Simulation summary

H-covered Si(111), reaction Ge2H6(g) + H* → GeH3* + GeH4(g) (exchange with a surface group; the molecule's Ge atom gives one of its own H atoms to the leaving group, and takes the surface's) at a surface Si atom, 1.15 nm² cell
functional: r2SCAN+rVV10
ZPE(adsorbed state before reaction) − ZPE(separated reactants): 0.01 eV
ΔZPE of reaction (separated reactants → separated products): -0.02 eV